Computed values

Si(100)-(2×1):H with one H per dimer atom, reaction Si-H* + Mo(cht)(CO)3 → Si-Mo(CO)3(cht·H)* (Mo(cht)(CO)3 = tricarbonyl(cycloheptatriene)molybdenum), supercell area 1.18 nm², p_gas = 10 Pa; transition-state theory on r²SCAN+rVV10 (remark: this method missed its lab check on sticking probabilities; the product can fall back, so it assumes a further step that takes 1 s); log10 of the site-normalised net rate (s⁻¹) at 150 °C, parallel reactions not considered: -13.0; log10 of the site-normalised net rate (s⁻¹) at 250 °C, parallel reactions not considered: -13.3; log10 of the site-normalised net rate (s⁻¹) at 350 °C, parallel reactions not considered: -13.5; log10 of the site-normalised net rate (s⁻¹) at 450 °C, parallel reactions not considered: -13.6
adsorbed SiF₂ on silicon-terminated MoSi₂(10-11) (hexagonal polymorph); rev-vdW-DF2; shortest interfacial Si–Mo bond, adsorbate Si to surface Mo: 2.45 angstrom; minimum Si-Si bond length between adsorbate and surface: 2.47 angstrom; F–Si bond distance in the adsorbate: 1.61 angstrom
clean β-Ga₂O₃(010), reaction Ga(HCOO)2* + HCOOH(g) → Ga(HCOO)3* + H* (on O) at a top Ga atom (originally bonded to 3 O), surface unit cell of 1.37 nm²; HSE06-D3(BJ)//r²SCAN+rVV10 (remark: not checked against measurements; a state may be metastable; the surface is metastable, as it has a lower form); reaction energy of ligand uptake: -1.96 eV
MgO/BeO superlattice (rock salt, (110) orientation), sublayers of 2 and 1 cation planes, respectively, stress-free P21/m structure; DD-PBE0 on r²SCAN+rVV10 geometries (remark: not checked against measurements); calculated VBM–CBM gap: 7.94 eV